Simulation summary

* Zr6GaP2 [P-62m], -1.5% biaxial strain in the (0001) plane: r2SCAN volume 19.0 Å³ per atom
* NbPtS4 [P2/m]: r2SCAN+D3(BJ) volume 19.7 Å³ per atom
* Cu2CdSnS3Se [Cm], Cm order with 50% unlike pairs: PBEsol volume 21.7 Å³ per atom
* Cr2NiGe [P4/mmm]: PBEsol volume 11.5 Å³ per atom
* HfW4Si3C8 [P3m1], +3% biaxial strain in the (0001) plane: SevenNet-0 (machine-learned potential) (remark: doubtful: it relaxed to a cell whose proportions differ from the given one's by over 8%) volume 11.5 Å³ per atom
* WAg [Pm-3m]: MACE-MPA-0 (machine-learned potential) volume 16.7 Å³ per atom
* VNb3C2N2 [P3m1]: PBEsol volume 10.4 Å³ per atom
* AgPd2Zn [P4/mmm], started as P4/mmm: PBEsol volume 14.6 Å³ per atom